First-principles data

* Mg4Sb2O9 (P-3c1, #165): r2SCAN (remark: doubtful: it includes the strain energy of another functional's geometry) formation energy -2.36 eV per atom